{"formula": "the transition state for diffusion of N into the Si/Ti-terminated Ti5Si3(0001) surface", "case": "2.1 N atoms/nm², between its most stable site on the surface and that up to 2.15 Å deep", "xc": "rev-vdW-DF2", "perpendicular height of nitrogen measured from the outermost atoms of the clean surface [Å]": -0.37, "shortest d(N–Ti) [Å]": 1.89, "shortest d(N–Si) [Å]": 2.24, "Bader net atomic charge Q(N) [e]": -1.60}
{"formula": "nitrogen interstitial in the subsurface region of Rh(100)", "case": "nitrogen overlayer of 5.2 atoms/nm² (3 per cell), most loosely bound atom at its most stable interstitial site within a depth of 2.15 Å, others left adsorbed", "xc": "rev-vdW-DF2", "perpendicular height of nitrogen measured from the outermost atoms of the clean surface [Å]": -0.56, "shortest d(N–Rh) [Å]": 1.84, "distance between N and its nearest N neighbour in the adsorbed layer [Å]": 3.58, "Bader net atomic charge Q(N) [e]": -0.73}